Calculated properties

rock-salt MgS (space group Fm-3m) by DFT-PBEsol → mean electronic relative permittivity 5.537; vs experiment: electronic permittivity 5.1 (rock salt)